Simulation summary

Compound & Case & Theory & Remark & Result \\
\hline
As vacancy in the interfacial region of pseudomorphic In$_{0.5}$Ga$_{0.5}$As on InP(001) & located in In$_{0.5}$Ga$_{0.5}$As, interface 1 at a distance of 0.8 Å & TASK & one site in one model; the same calculation in HSE06 missed its lab check & transition level above valence band of In0.5Ga0.5As (+1/-1) 0.51 eV \\
Ga-site vacancy close to the Al$_2$O$_3$/In$_{0.5}$Ga$_{0.5}$As(110) interface & 1.0 Å into the In$_{0.5}$Ga$_{0.5}$As from interface 1, the upper (110) face of In$_{0.5}$Ga$_{0.5}$As against Al$_2$O$_3$, site bonded to 3 As + 1 O & HISS & one site in one model; one charge is only metastable; includes a wider rearrangement of the stack; the carrier is trapped on other atoms nearby; not converged with the cell's size; the same calculation in HSE06 missed its lab check & transition level above valence band of In0.5Ga0.5As (-1/-2) 1.19 eV \\